Computed values

We ran HISS on In2Ni5Co (I4/mmm) (remark: doubtful: the cell isn't fully relaxed) and found that its DOS near E_F (about ±0.2 eV) is 0.256 states/eV per atom, its spin polarisation of the electronic states near the Fermi level is 0.28 %, its isotropic shear modulus μ (Hill approximation) is 40.77 GPa, its polycrystalline Young's modulus (Hill) is 108.2 GPa, its elastic stiffness coefficient c11 is 157.1 GPa and its elastic stiffness coefficient c12 is 57.05 GPa.
We ran PBEsol+SOC on Cu5MnAs (P4/mmm) and found that its DOS near E_F (about ±0.2 eV) is 0.541 states/eV per atom, its largest local spin magnetic moment μ_spin is 3.713 μB and its largest absolute orbital contribution to an atom's magnetic moment is 0.006 μB.
When ordered Y2CoIn0.5Ga1.5 (Cm) (+3% uniaxial strain along [010]) is calculated with DFT (PBEsol), the DOS near E_F (about ±0.2 eV) is 0.802 states/eV per atom, the strain-induced change in total energy is 1.602 meV/atom and the uniaxial stress (+ tensile, − compressive) is 0.613 GPa.
When Al2W (P6_422) (at 2 GPa) is calculated with LAK, the DOS near E_F (about ±0.2 eV) is 0.685 states/eV per atom.
When SnNi2Zr (P6_3/mmc) is calculated with DFT (PBEsol), the DOS near E_F (about ±0.2 eV) is 0.686 states/eV per atom.
When ordered Mg0.25Cd0.25Hg0.5Te (P4mm) is calculated with DFT-LDA, the DOS near E_F (about ±0.2 eV) is 0.503 states/eV per atom.
When NiPt4CrP (P4/mmm) is calculated with r2SCAN meta-GGA, the DOS near E_F (about ±0.2 eV) is 0.792 states/eV per atom, the spin polarisation of the electronic states near the Fermi level is 73.37 % and the largest local spin magnetic moment μ_spin is 3.140 μB.
When PoCl2 (Fm-3m) is calculated with HISS, the DOS near E_F (about ±0.2 eV) is 0.911 states/eV per atom, the average Fermi velocity is 5.261 10⁵ m/s and the relative energy E_rel (reference: P4/mmm structure) is 262.7 meV/atom.
When tetragonal CuSrO2 (at 4 GPa) is calculated with optB88-vdW, the DOS near E_F (about ±0.2 eV) is 0.182 states/eV per atom and the average Fermi velocity is 6.641 10⁵ m/s.
We ran HSE06 hybrid DFT on Al5IrTa2 (C2/m) (+2.4% uniaxial strain along [010]) and found that its DOS near E_F (about ±0.2 eV) is 0.413 states/eV per atom, its strain-induced change in total energy is 6.598 meV/atom and its uniaxial stress (+ tensile, − compressive) is 5.335 GPa.
We ran DFT-LDA on AlZn7Sr2 (P-4m2) and found that its DOS near E_F (about ±0.2 eV) is 0.479 states/eV per atom.
When Co3Pd (P-6m2) (spins ferromagnetic) is calculated with DFT (PBEsol), the DOS near E_F (about ±0.2 eV) is 0.982 states/eV per atom, the average Fermi velocity is 3.042 10⁵ m/s, the spin polarisation of the electronic states near the Fermi level is -68.16 % and the largest local spin magnetic moment μ_spin is 1.839 μB.
When Al5FeHf (P4/mmm) (-1.2% biaxial strain in the (110) plane) is calculated with DFT (PBEsol) (remark: doubtful: the average over energy may be far from the value at the Fermi level itself, and can even change the other way), the DOS near E_F (about ±0.2 eV) is 0.391 states/eV per atom.
We ran AM05 on NiRb3H6 (Fm-3m) and found that its DOS near E_F (about ±0.2 eV) is 0.303 states/eV per atom, its isotropic shear modulus μ (Hill approximation) is 11.37 GPa, its polycrystalline Young's modulus (Hill) is 28.65 GPa, its elastic stiffness coefficient c11 is 34.67 GPa, its elastic stiffness coefficient c12 is 12.43 GPa and its elastic stiffness coefficient c44 is 11.55 GPa.
When infinite-layer nickelate NiGdO2 (at 8 GPa) is calculated with r²SCAN+SOC, the DOS near E_F (about ±0.2 eV) is 0.129 states/eV per atom, the largest local spin magnetic moment μ_spin is 6.734 μB and the largest absolute orbital contribution to an atom's magnetic moment is 0.057 μB.
We ran DFT (PBEsol) on ordered Mg1.5Hg0.5Au (P4/mmm) (on the lattice of Mg3IrAu2) and found that its DOS near E_F (about ±0.2 eV) is 0.253 states/eV per atom.
When Ag5Ge (Amm2) is calculated with r2SCAN meta-GGA, the DOS near E_F (about ±0.2 eV) is 0.293 states/eV per atom.
When A15 SnMo3 is calculated with HSE06 hybrid DFT, the DOS near E_F (about ±0.2 eV) is 0.421 states/eV per atom.
We ran DFT (PBEsol) on ordered Hf0.5Ti2.5C2 (P3m1) (at 12 GPa) and found that its DOS near E_F (about ±0.2 eV) is 0.313 states/eV per atom.
When GdNi2P2 (I4/mmm) (+1.6% uniaxial strain along [100]) is calculated with DFT (PBEsol), the DOS near E_F (about ±0.2 eV) is 0.345 states/eV per atom, the spin polarisation of the electronic states near the Fermi level is -2.85 %, the largest local spin magnetic moment μ_spin is 6.750 μB, the strain-induced change in total energy is 2.486 meV/atom and the uniaxial stress (+ tensile, − compressive) is 3.702 GPa.
When HNiS2 (Pmn2_1) is calculated with rev-vdW-DF2, the DOS near E_F (about ±0.2 eV) is 0.265 states/eV per atom.
We ran DFT (PBEsol) on PbCuLiK2O4 (Cm) and found that its DOS near E_F (about ±0.2 eV) is 0.356 states/eV per atom.
When TaTiSe4 (C2/m) is calculated with r²SCAN+rVV10, the DOS near E_F (about ±0.2 eV) is 0.421 states/eV per atom.
When Al5Ni2Hf (I4/mmm) is calculated with r²SCAN+rVV10, the DOS near E_F (about ±0.2 eV) is 0.287 states/eV per atom.